Calculations on an N vacancy (charge -1; 2.3 Å into the amorphous Si3N4 from the interface at the N face (000-1) of Al0.25Ga0.75N; nearest its centre are H at 1.2 Å, N at 1.8 Å and Si at 2.0 Å) in a stack of Si3N4 on the polar faces of Al0.25Ga0.75N with PBEsol on HSE06 geometries (remark: atoms' shifts narrowly missed their lab check; one small model of the interface; includes a wider rearrangement of the stack; a bond of the stack has broken; a lower structure may be missing) yield an initial-state N 1s binding-energy shift caused by the defect (one atom 3.6 Å from the defect's centre, the higher in value of 2 sorts there) of -0.19 eV and an initial-state Si 2p binding-energy shift caused by the defect (one atom 3.7 Å from the defect's centre) of -1.00 eV.
Calculations on a Ga dangling bond (backed by three N) with added O (charge -1; 0.2 Å into the GaN from the interface at the Ga face (0001) of GaN; nearest its centre are Ga at 1.0 Å, O at 1.0 Å and N at 2.1 Å) in a stack of slab of GaN with SiO2-covered polar faces with PBEsol on HSE06 geometries (remark: atoms' shifts narrowly missed their lab check; one small model of the interface) yield an initial-state N 1s binding-energy shift caused by the defect (one atom 2.9 Å from the defect's centre) of -0.03 eV, an initial-state N 1s binding-energy shift caused by the defect (one atom 3.0 Å from the defect's centre) of -1.27 eV, an initial-state O 1s binding-energy shift caused by the defect (one atom 3.3 Å from the defect's centre) of -0.51 eV, an initial-state Ga 2p binding-energy shift caused by the defect (one atom 3.4 Å from the defect's centre, the lower in value of 2 sorts there) of -0.62 eV, an initial-state Ga 2p binding-energy shift caused by the defect (one atom 3.4 Å from the defect's centre, the higher in value of 2 sorts there) of -0.47 eV and an initial-state Ga 2p binding-energy shift caused by the defect (one atom 3.5 Å from the defect's centre) of -0.57 eV.
Calculations on an N vacancy (in the electrode's outer plane; nearest its centre are Ti at 2.1 Å, Ti at 2.3 Å and Ti at 2.3 Å) in a stack of amorphous Ta2O5 sandwiched between TiN(001) electrodes with 5.2 additional O atoms/nm² with PBEsol on r²SCAN geometries (remark: atoms' shifts narrowly missed their lab check; one small model of the interface) yield an initial-state N 1s binding-energy shift caused by the defect (mean over 2 atoms 2.9 Å from the defect's centre, the lower in value of 2 sorts there) of 0.08 eV, an initial-state N 1s binding-energy shift caused by the defect (mean over 2 atoms 2.9 Å from the defect's centre, the higher in value of 2 sorts there) of 0.17 eV, an initial-state N 1s binding-energy shift caused by the defect (mean over 3 atoms 3.0 Å from the defect's centre, the lower in value of 2 sorts there) of -0.02 eV, an initial-state N 1s binding-energy shift caused by the defect (one atom 3.0 Å from the defect's centre, the higher in value of 2 sorts there) of 0.02 eV and an initial-state O 1s binding-energy shift caused by the defect (one atom 3.1 Å from the defect's centre) of -0.01 eV.
With PBEsol on HSE06 geometries, we obtain for an N dangling bond (backed by two Si) with added H (charge +2; 0.1 Å into the amorphous Si3N4 from the interface; nearest its centre are H at 0.5 Å, N at 0.5 Å and Si at 1.9 Å) in a stack of Si(001)–Si3N4 interface (remark: atoms' shifts narrowly missed their lab check; one small model of the interface; includes a wider rearrangement of the stack) an initial-state N 1s binding-energy shift caused by the defect (one atom 0.5 Å from the defect's centre) of 0.68 eV, an initial-state Si 2p binding-energy shift caused by the defect (one atom 1.9 Å from the defect's centre) of 0.31 eV, an initial-state Si 2p binding-energy shift caused by the defect (one atom 2.0 Å from the defect's centre) of 0.63 eV, an initial-state N 1s binding-energy shift caused by the defect (one atom 2.7 Å from the defect's centre) of 0.06 eV, an initial-state N 1s binding-energy shift caused by the defect (one atom 2.9 Å from the defect's centre) of 0.25 eV and an initial-state N 1s binding-energy shift caused by the defect (one atom 3.1 Å from the defect's centre) of 0.72 eV.